1. pseudobrookite-type Ti₂FeO₅, (001) facet, 10.0 Å film: HSE computed bandgap energy 2.11 eV
2. CaHOAt (space group C2/m), (010) facet, 10.4 Å film: GGA-PBEsol computed bandgap energy 3.16 eV
3. CaBa₂S₃ (space group Immm), (100) facet, 4.3 Å film: HSE computed bandgap energy 3.13 eV
4. Sr₂Ba₂O₃ (space group Cmm2): WC computed bandgap energy 0.28 eV
5. InGaO3 (space group Cmc21): DFT-LDA computed bandgap energy 1.49 eV; vs measured: InGaO3 (β-Ga2O3 type, C2/m): band gap 3.3 eV (approximate)
6. GaTi₃C (space group P4/mbm), (101) facet, 11.8 Å film: HISS computed bandgap energy 0.00 eV
7. NiCuO₂, thin (100)-oriented layer, about 7 Å thick (on the ordered crystal's own axes), with Na for the outermost Cu: r²SCAN computed bandgap energy 0.00 eV
8. NiOsY₂Si₃Ge (space group Pm): HSEsol computed bandgap energy 0.00 eV